A Zn atom (with a share of the trapped electrons; neighbours O at 1.99, 2.03 and 2.10 Å; nearest metal Ga at 2.46 Å; 1.85 Å from the defect) at an O vacancy with one H 2.2 Å away (charge -1; as H on metal; the missing O was bonded to 2 Ga and 1 Zn; the metals nearest to the vacant site are Ga at 1.2 Å, Zn at 1.9 Å, Ga at 2.4 Å, Ga at 2.7 Å and Zn at 3.1 Å) in amorphous Ga-Zn oxide (Ga:Zn = 2:1) was studied in HSE06 ΔSCF on r²SCAN geometries (remark: not checked against measurements; a learned potential made the glass; metals trap two of the electrons; without the cell's charged background, about 0.2 eV higher per unit of positive charge), where its Zn 2p binding energy relative to the average for zinc in the defect-free film equals 0.00 eV. Within HSE06 ΔSCF on r²SCAN geometries, a Zn atom (neighbours O at 1.95, 2.05, 2.12 and 2.42 Å; H at 1.74 Å; nearest metal Ga at 2.96 Å; 1.74 Å from the defect) at an O vacancy with one H 2.3 Å away (charge -1; as H on metal; the missing O was bonded to 2 Ga and 1 Zn; the metals nearest to the vacant site are Ga at 1.6 Å, Ga at 1.8 Å, Zn at 2.5 Å, Zn at 2.9 Å and Zn at 3.3 Å) in amorphous Ga-Zn-O with Ga:Zn = 1:5 (remark: not checked against measurements; a learned potential made the glass; metals trap two of the electrons, and in HSE06 such forms are almost never as stable as charge +1; without the cell's charged background, about 0.2 eV higher per unit of positive charge) is found to have a Zn 2p binding energy relative to the average for zinc in the defect-free film of -0.05 eV. A Zn atom (with a share of the trapped electrons; neighbours O at 2.00, 2.00 and 2.15 Å; nearest metal Zn at 2.35 Å; 3.92 Å from the defect) at interstitial H (charge -1; as a hydroxyl; nearest metals Zn at 2.2 Å, In at 2.5 Å, Zn at 2.5 Å, Zn at 2.6 Å and Zn at 2.7 Å) in amorphous In-Zn-O with In:Zn = 1:2 was studied in r²SCAN ΔSCF (remark: not checked against measurements; a learned potential made the glass; it may ionize in a larger cell; metals trap two of the electrons, and in HSE06 such forms are almost never as stable as charge +1; includes a lasting rearrangement of the glass; without the cell's charged background, about 0.2 eV higher per unit of positive charge), where its Zn 2p binding energy relative to the average for zinc in the defect-free film equals 0.17 eV. A Zn atom (neighbours O at 1.90, 1.99 and 2.10 Å; H at 1.61 Å; nearest metal Zn at 2.63 Å; 1.61 Å from the defect) at an O vacancy holding one H (charge +1; as H on metal; the missing O was bonded to 1 In and 3 Zn; nearest metals Zn at 2.1 Å, Zn at 2.2 Å, Zn at 2.4 Å, In at 2.4 Å and Zn at 3.1 Å) in amorphous In-Zn oxide (In:Zn = 1:5) was studied in r²SCAN ΔSCF (remark: not checked against measurements; a learned potential made the glass; without the cell's charged background, about 0.2 eV higher per unit of positive charge), where its Zn 2p binding energy relative to the average for zinc in the defect-free film equals 0.29 eV. The metal atom (of those within 4 Å) whose 1s level changes most at an O vacancy (charge +2) in amorphous In-Zn-O with In:Zn = 1:1 was studied in r²SCAN ΔSCF (remark: not checked against measurements; a learned potential made the glass; without the cell's charged background, about 0.2 eV higher per unit of positive charge; some sites include a lasting rearrangement of the glass), where its Zn 2p XPS binding-energy shift from the element's average in the defect-free film (mean over 17 Zn-occupied sites) equals 0.58 eV, its Zn 2p BE shift vs. the defect-free film's Zn mean (lowest of 17 Zn sites) equals -0.04 eV, its Zn 2p core-level binding energy shift relative to the Zn average in the defect-free film (maximum over 17 sites where the atom is Zn) equals 1.08 eV, its Zn 2p core-level shift (CLS) averaged over the 7 sites with 3 O as bonded neighbours and referenced to the mean Zn binding energy in the defect-free film equals 0.81 eV and its Zn 2p core-level shift (CLS) averaged over the 10 sites with 4 O as bonded neighbours and referenced to the mean Zn binding energy in the defect-free film equals 0.42 eV. Within LAK ΔSCF on r²SCAN geometries, a Zn atom (neighbours O at 1.92, 2.09 and 2.15 Å; H at 1.62 Å; nearest metal Ga at 2.85 Å; 1.62 Å from the defect) at an O vacancy holding one H (charge -1; as H on metal; the missing O was bonded to 3 In and 1 Zn; nearest metals In at 2.1 Å, Zn at 2.3 Å, In at 2.4 Å, In at 2.4 Å and In at 3.1 Å) in amorphous multicomponent oxide with In, Ga and Zn cations in a mole ratio of 1:3:6 (remark: not checked against measurements; a learned potential made the glass; it may ionize in a larger cell; metals trap two of the electrons, and in HSE06 such forms are almost never as stable as charge +1; without the cell's charged background, about 0.2 eV higher per unit of positive charge) is found to have a Zn 2p binding energy relative to the average for zinc in the defect-free film of 0.35 eV. Within r²SCAN ΔSCF, a Zn atom (neighbours O at 1.95, 2.01 and 2.02 Å; H at 1.68 Å; nearest metal Zn at 2.67 Å; 1.68 Å from the defect) at interstitial H (charge -1; as H on metal; nearest metals Zn at 1.7 Å, Zn at 1.9 Å, Zn at 2.5 Å, Zn at 2.8 Å and Zn at 3.1 Å) in amorphous In-Ga-Zn oxide (In:Ga:Zn = 2:1:3) (remark: not checked against measurements; a learned potential made the glass; usually not the lowest form at this charge; includes a lasting rearrangement of the glass; without the cell's charged background, about 0.2 eV higher per unit of positive charge) is found to have a Zn 2p binding energy relative to the average for zinc in the defect-free film of 0.06 eV.